Simulation summary

| compound | space group | method | result |
|---|---|---|---|
| V6AuAs | Pm-3 | r2SCAN | interband ε2 (3 eV) 21; interband ε2 (5 eV) 8.8 |
| hexagonal In3RhMg3Ge2 | P-62m | r2SCAN | interband ε2 (0.5 eV) 10; interband ε2 (0.75 eV) 13; interband ε2 (1 eV) 21; interband ε2 (1.25 eV) 27; interband ε2 (1.5 eV) 30; interband ε2 (2 eV) 28 |
| tetragonal Al5CoMg | P4/mmm | r2SCAN | interband ε2 (0.5 eV) 33; interband ε2 (0.75 eV) 55; interband ε2 (1 eV) 37; interband ε2 (1.25 eV) 50; interband ε2 (1.5 eV) 45; interband ε2 (2 eV) 33 |
| Y2HfRh5Ga2 | P4/mbm | r2SCAN | interband ε2 (3 eV) 10; interband ε2 (5 eV) 11 |
| MgIn6Bi | C2/m | r2SCAN | interband ε2 (3 eV) 7.3; interband ε2 (5 eV) 2.3 |
| monoclinic In3Zn2Sr | C2/m | r2SCAN | interband ε2 (0.5 eV) 76; interband ε2 (0.75 eV) 61; interband ε2 (1 eV) 55; interband ε2 (1.25 eV) 42; interband ε2 (1.5 eV) 35; interband ε2 (2 eV) 27 |
| hexagonal Zr3Hf | P63/mmc | r2SCAN | interband ε2 (3 eV) 17; interband ε2 (5 eV) 8.2 |
| CaLa2Pd4Ga3 | P-4m2 | r2SCAN | interband ε2 (0.5 eV) 94; interband ε2 (0.75 eV) 48; interband ε2 (1 eV) 35; interband ε2 (1.25 eV) 22; interband ε2 (1.5 eV) 16; interband ε2 (2 eV) 11 |
| cubic Mn4VTa | F-43m | r2SCAN | interband ε2 (0.5 eV) 92; interband ε2 (0.75 eV) 75; interband ε2 (1 eV) 57; interband ε2 (1.25 eV) 42; interband ε2 (1.5 eV) 39; interband ε2 (2 eV) 29 |
| rhombohedral Y8SiTe4S3 | R-3m | r2SCAN+rVV10 | interband ε2 (0.5 eV) 39; interband ε2 (0.75 eV) 29; interband ε2 (1 eV) 9.1; interband ε2 (1.25 eV) 4.7; interband ε2 (1.5 eV) 5.5; interband ε2 (2 eV) 9.9 |
| orthorhombic Sn3Ni2Y3 | Cmcm | r2SCAN | interband ε2 (3 eV) 13; interband ε2 (5 eV) 9.1 |
| hexagonal Fe3MnW2 | P63/mmc | r2SCAN | interband ε2 (0.5 eV) 68; interband ε2 (0.75 eV) 54; interband ε2 (1 eV) 56; interband ε2 (1.25 eV) 52; interband ε2 (1.5 eV) 50; interband ε2 (2 eV) 32 |
| Ca2Rh2GeSi | P4mm | r2SCAN | interband ε2 (0.5 eV) 16; interband ε2 (0.75 eV) 16; interband ε2 (1 eV) 22; interband ε2 (1.25 eV) 23; interband ε2 (1.5 eV) 17; interband ε2 (2 eV) 14 |
| tetragonal Sn2Rh2Sr | P4/nmm | r2SCAN | interband ε2 (3 eV) 7.0; interband ε2 (5 eV) 5.6 |
| cubic MnNiTe | F-43m | r2SCAN | interband ε2 (0.5 eV) 1.8; interband ε2 (0.75 eV) 1.7; interband ε2 (1 eV) 2.2; interband ε2 (1.25 eV) 5.5; interband ε2 (1.5 eV) 13; interband ε2 (2 eV) 12 |
| TiTa2Ru3 | P4/mmm | r2SCAN | interband ε2 (3 eV) 30; interband ε2 (5 eV) 17 |
| tetragonal Al4Ag4Ba | P42/nmc | r2SCAN | interband ε2 (3 eV) 13; interband ε2 (5 eV) 3.6 |
| HfTi2InN | P4/mmm | r2SCAN | interband ε2 (0.5 eV) 58; interband ε2 (0.75 eV) 40; interband ε2 (1 eV) 31; interband ε2 (1.25 eV) 23; interband ε2 (1.5 eV) 18; interband ε2 (2 eV) 16 |
| monoclinic SnGaAu4 | C2/m | r2SCAN | interband ε2 (3 eV) 11; interband ε2 (5 eV) 4.8 |
| tetragonal RhCa4P | P4/mmm | r2SCAN | interband ε2 (0.5 eV) 4.6; interband ε2 (0.75 eV) 4.0; interband ε2 (1 eV) 2.8; interband ε2 (1.25 eV) 1.8; interband ε2 (1.5 eV) 2.5; interband ε2 (2 eV) 10 |
| Ba2PdCuAl4 | Amm2 | r2SCAN | interband ε2 (0.5 eV) 54; interband ε2 (0.75 eV) 43; interband ε2 (1 eV) 26; interband ε2 (1.25 eV) 17; interband ε2 (1.5 eV) 13; interband ε2 (2 eV) 11 |
| trigonal GaMg2Y3 | P-3m1 | r2SCAN | interband ε2 (0.5 eV) 22; interband ε2 (0.75 eV) 15; interband ε2 (1 eV) 17; interband ε2 (1.25 eV) 23; interband ε2 (1.5 eV) 25; interband ε2 (2 eV) 20 |
| tetragonal AlZrIr2 | P4/mmm | r2SCAN | interband ε2 (3 eV) 17; interband ε2 (5 eV) 13 |
| Y4AgAl12 | Im-3m | r2SCAN | interband ε2 (3 eV) 18; interband ε2 (5 eV) 7.4 |